PBEsol ΔSCF on HSE06 geometries run on SiO2 on Si0.75Ge0.25(110) strained to Si, Si atom (bonded to 1 P at 2.34 Å, 2 Si at 2.35 to 2.36 Å and 1 Ge at 2.45 Å; bonded to the added P; 0.8 Å into the Si0.75Ge0.25 from the interface) at a Si dangling bond (backed by two O and one Si) with P in place of the Si (charge 0; 1.5 Å into the amorphous SiO2 from the interface) in a stack (remark: atoms' shifts narrowly missed their lab check; one small model of the interface; the frozen core made Si's shifts 12% too large in test molecules) finished: ΔE_B(Si 2p) relative to the same atom in the defect-free system = 0.07 eV, Si 2p initial-state shift referenced to the same atom without the defect = 0.13 eV, final-state contribution to the Si 2p core-level shift relative to the same atom without the defect = -0.06 eV
ωB97M-V/SMD//B3LYP-D4 run on first transition state in the aqueous cleavage of the Si-O bond of Si(OH)2F-OH by water (helped by H3PO4), 3 further explicit waters, etchant at 1 mol/L, associative path; at this point: Si-O forms finished: Wiberg index of the scissile Si–O bond to the leaving group = 0.75, q_IAO(central Si) = 1.96 e, intrinsic atomic orbital (IAO) charge of the departing oxygen = -0.90 e, Si-O Wiberg bond order (forming bond) = 0.23
PBEsol ΔSCF on r2SCAN geometries run on m-HfO2, O vacancy defect adjacent to a Lu substitutional on Hf, charge -1, on the O site with 4 Hf at 2.14 to 2.25 Å, atom: Lu with 6 O at 2.14 to 2.29 Å, part of the defect (remark: such values missed their lab check, which had only other elements) finished: Lu 4d BE shift referenced to the lutetium-on-hafnium defect with charge -1 = -0.14 eV
HSE06-D3//r2SCAN+rVV10 run on Pt(MeCp)Me3 adsorbed on GaN(0001), with NH2 on three in four of the top Ga atoms and NH3 on the rest, adsorbed as the whole molecule, 0.95 per square nanometre (remark: not checked against measurements; the slab has an unscreened polarization field) finished: energy of adsorption, negative when adsorption is favorable = -0.67 eV
r2SCAN-D4//ωB97X-D3(BJ) run on ligand redistribution Sc(CH3)2Cl(g) + Al(CH3)3(g) → Sc(CH3)3(g) + Al(CH3)2Cl(g) (remark: not checked against measurements) finished: ΔH_r(T = 298 K) = 67.6 kJ mol⁻¹
r2SCAN on r2SCAN+rVV10 geometries run on β-Si3N4 (10-10) surface without adsorbates, surface N atom (bonded to 4 Si; 1.9 Å below the adsorbate-free surface's top heavy atom; one of 2 alike) beside reacted InMe3 (split into CH3In (on N) and 2 × CH3 (on Si)), 0.76 nm⁻² coverage (remark: other products may be lower) finished: initial-state Bader charge of N (no core hole) = -2.29 e, final-state partial charge on N from Bader analysis, including the charge of the core hole = -1.75 e
r2SCAN+rVV10 run on OH-terminated α-cristobalite SiO2(101) with 4.9 single Si-OH groups per nm², gain peak (mostly the O-H stretch of OH bonded to Si) in the infrared difference spectrum (after less before, reacting groups only, field normal to the surface, 20 cm-1 line width) of the step O-HfBr3* + NH3 → O-HfBr2(NH2)* + HBr (earlier: HfBr4 binds at O-H and loses Br as HBr), lateral cell size 1.6 nm² (remark: such values missed their lab check in r2SCAN+rVV10; the product may have lower forms) finished: harmonic wavenumber = 3828 cm⁻¹
HSE06 on r2SCAN geometries run on amorphous In-Ga oxide (In:Ga = 3:1), O atom (bonded to 3 In; to 4 In without the defect; 1.60 Å from the defect) at interstitial H (charge +1; as a hydroxyl; nearest metals In at 2.6 Å, In at 2.6 Å, In at 2.6 Å, In at 2.8 Å and In at 3.2 Å) (remark: such values missed their lab check; a learned potential made the glass; includes a lasting rearrangement of the glass) finished: ¹⁷O C_Q = -1.79 MHz
rev-vdW-DF2//r2SCAN+rVV10 run on Hf(NMe2)4 adsorbed on hydroxylated monoclinic ZrO2(001), with 7.5 bridging OH per nm², coverage 0.93 per nm², reacted: HfC8H26N4 (with H2 from the surface, on O) (remark: not checked against measurements; other products may be lower) finished: reactive adsorption energy relative to the gas-phase molecule (negative = exothermic) = -2.77 eV
HSE06 hybrid DFT run on wurtzite ZnO, K substitutional on Zn, charge 0, spin 1/2, about Cs symmetry, nucleus: K with 5 O at 2.39 to 3.16 Å, part of the defect, 2.39 Å from the atom with the most spin (remark: the isotropic part lacks core polarization) finished: A_iso(³⁹K) = 5.71 MHz, anisotropic ³⁹K hyperfine constant b (A∥ = a + 2b) = 4.35 MHz
PBE0-D3(BJ)/SMD//B3LYP-D4 run on the aqueous cleavage of the Si-O bond of Si(OH)2F-OH by H3PO4, 3 further explicit waters, etchant at 1 mol/L, associative path (remark: this method missed its lab check) finished: G_rel of the 1st intermediate (adduct, T = 25 °C, referenced to separated reactants) = 18.0 kJ mol⁻¹
PBEsol ΔSCF on r2SCAN+rVV10 geometries run on hydroxylated β-Ga2O3(010) (5.8 terminal OH/nm², 5.8 bridging OH/nm²), surface O atom (bonded to 2 Ga, and to Ga of the adsorbate; 1.8 Å below the adsorbate-free surface's top heavy atom) beside the adsorbed product of the step O-GaEt2* + N2O → O-GaEt(OEt)* + N2 (earlier: GaEt3 binds at O-H and loses Et as C2H6), 0.73 nm⁻² coverage (remark: its lab check passed, but had no case like this; the product may have lower forms) finished: BE(O 1s) relative to E_vac of the surface prior to adsorption (single-line experimental calibration) = 536.23 eV, O 1s BE shift from the substrate signal = 0.46 eV